## monoclinic ZrO2 (#14), interstitial fluorine atom, net spin 1 μB at charge 0 and 0 μB at charge -1, in a metastable form at charge -1
HISS results
remark: such values missed their lab check
full width at half maximum of the emission band at 0 K for electron capture at charge 0: 0.68 eV

## H interstitial in amorphous Ga-Zn-O (Ga:Zn = 1:1), mean over sites, Fermi level at the conduction band minimum, against ½H2
DD-PBE0 results
remark: a learned potential made the glass; not checked against measurements; some of its traps are shallow in r2SCAN, and may ionise in a larger cell
E_form, charge state -1: -0.18 eV

## orthorhombic RhSi (rhodium monosilicide) (Pnma), Cl substituting for Rh in an off-center position
r2SCAN + defect scattering theory results
remark: not checked against measurements; only the initial slope, as a whole at.% may add far less; may not be converged with the cell's size; may depend on the cell's size
Δρ0,avg/c in the dilute limit: 235 μΩ cm per at.%
a-axis residual resistivity per atomic percent in the dilute limit: 503 μΩ cm per at.%
specific residual resistivity along the b axis (dilute limit): 52.8 μΩ cm per at.%
dilute-limit defect resistivity per at.% for current along c: 150 μΩ cm per at.%

## gaseous IrH2F, name: fluorodihydridoiridium
r2SCAN-D4//ωB97X-D3(BJ) results
remark: not checked against measurements
vertical ionization energy: 9.45 eV
adiabatic ionization energy: 9.37 eV
EA (vertical): 1.07 eV
AEA: 2.28 eV
vertical detachment energy (VDE) of the anion: 2.48 eV

## single gas-phase pair of neutral Ar and V atoms, lowest electronic state found, positive if the V end is positive
scalar-relativistic r2SCAN results
dipole moment with the atoms 1.8 Å apart: -1.25 D
dipole moment with the atoms 2 Å apart: -1.72 D
dipole moment with the atoms 2.2 Å apart: -1.91 D
dipole moment with the atoms 2.4 Å apart: -1.87 D
dipole moment with the atoms 2.6 Å apart: -1.65 D
dipole moment with the atoms 2.8 Å apart: -1.36 D

## PbCl(g) + e⁻ → Pb(g) + Cl⁻(g)
ωB97M-V//ωB97X-D3(BJ) results
remark: not checked against measurements; an atom's spin-orbit lowering may be too small
0 K thermochemical threshold energy: -0.29 eV

## wurtzite GaN with 41.7% Sc on the cation sublattice, the Sc atoms filling neighboring basal planes in turn, stress-free, Ga28Sc20N48 cell, lowest unconstrained path found for polarization reversal in 48 formula units
HSE06 on r2SCAN+rVV10 geometries results
theoretical VBM–CBM gap (at the transition state): 3.30 eV

## the gas-phase dissociative ionization e⁻ + MoClBr4 → MoClBr3⁺ + Br + 2 e⁻
B2GP-PLYP-D3(BJ)//ωB97X-D3(BJ) results
remark: not checked against measurements
0 K thermochemical threshold energy: 9.73 eV

## La in place of Hf paired with a vacancy of O at the 180° domain wall on (010) in polar orthorhombic (Pca21) Hf0.5Zr0.5O2, with the tetragonal pattern reversed and the polar layers in register, which is locally Pbca, cations ordered in planes that alternate along c, charge +1, defect at (0, 0, 0) and (0.25, -0.25, -0.25) of the non-polar parent's cell, 3-fold O site, one defect per 53 Å² of wall, wall moving with oxygen crossing the cation plane
r2SCAN+rVV10 results
remark: not checked against measurements
Eb of the pristine domain wall (same wall area): 0.743 eV

## Rh(C2H4)2* → Rh(C2H4)* + C2H4* on Al/Rh-terminated RhAl(110)
rev-vdW-DF2 results
remark: this method puts whole depositions too far uphill
reaction energy for separately adsorbed reactants and products: 0.02 eV

## (100) surface of δ-ZnCl2, reaction Zn(OCH3)* + Cl* → Zn vacancy + ZnCl(OCH3)(g) at a top Zn atom (originally bonded to 4 Cl), 1.82 nm² cell
rev-vdW-DF2//r2SCAN+rVV10 results
remark: not checked against measurements
etch product desorption energy: 2.60 eV

## slab model of the orthorhombic Pca21 HfO2 (111) surface (free-standing, 5 cation layers), polar axis c, with 1 H2O taken up on each face and 1 × (H⁺ taken off on the positive face and H⁺ added on the negative face) per 45 Å² cell
LDA on r2SCAN+rVV10 geometries results
remark: not checked against measurements
surface energy per unit area (mean of both faces, relative to the crystal and free H2O at 0 K): 0.85 J m⁻²
relative energy ΔE taking the bulk m-phase (P21/c) and isolated H2O at 0 K as zero: 286.9 meV per cation
bulk energy of the parent phase with respect to monoclinic P21/c bulk: 48.6 meV per cation
H2O adsorption energy per cell relative to the bare film (negative = favorable): -4.591 eV

## bare (111)-oriented iridium surface, Si atom (in C4H13NSi2; bonded to N and 2 C, and to Ir of the surface; one of 2 alike) of reacted SiMe3(NHSiMe3) (split into C4H13NSi2 (on Ir) and 2 × CH3 (on Ir)), coverage 0.98 per nm²
r2SCAN ΔSCF on r2SCAN+rVV10 geometries results
remark: its lab check passed, but had no case like this; other products may be lower
Si 2p3/2 core-level binding energy (CLBE, Fermi-level reference, aligned to one measured peak): 100.28 eV

## TlLi (#221), r2SCAN structure
DFT (r2SCAN) results
resistivity–mean free path product, constant-λ approximation: 8.66 ×10⁻¹⁶ Ω m²

## Au (#225), substitutional ruthenium atom
DFT-PBEsol results
remark: this method missed its lab check
ΔEf at a hydrostatic volume change ΔV/V0 = -1.5%: -58 meV
ΔEf at a hydrostatic volume change ΔV/V0 = +1.5%: 55 meV
change in defect formation energy at -2% biaxial strain in the (111) plane: -70 meV
change in defect formation energy at +2% biaxial strain in the (111) plane: 40 meV
strain-induced shift in formation energy, uniaxial stress along [100], ε = -1%: -3 meV
strain-induced shift in formation energy, uniaxial stress along [100], ε = +1%: 0 meV

## dissociative electron ionisation of an isolated RuF2 molecule giving neutral RuF, F⁺ and 2 outgoing electrons
PBE0-D3(BJ)//ωB97X-D3(BJ) results
remark: not checked against measurements
0 K thermochemical threshold energy: 22.58 eV